Compound & Symmetry & Theory & Result \\
\hline
Sc3Se & Pnma & DFT-r2SCAN & bulk modulus B$_{0}$ 68 GPa \\
MgRhP & Pnma & DFT-r2SCAN & L* 69; CIELAB red-green coordinate a* 5; colour coordinate b* 1; C* (CIELAB color) 5 \\
Rb2KAg3As2 & R-3m & r2SCAN+rVV10 & E$_{f}$ -0.40 eV atom⁻¹ \\
SrPb3Se4 & I4/mmm & r2SCAN+rVV10 & E above hull 2 meV per atom; atomisation energy per atom 3.86 eV atom⁻¹; D$_{calc}$ 7.25 g/cm^3; energy of formation including the spin-orbit interaction -1.018 eV atom⁻¹ \\